{"compound": "MgO", "system": "Ti_Mg–Hᵢ center, defect charge -1, point group C3v", "method": "DFT (r2SCAN)", "bond length H-Ti (at the defect) [Å]": 1.674, "net spin moment [μB]": 2}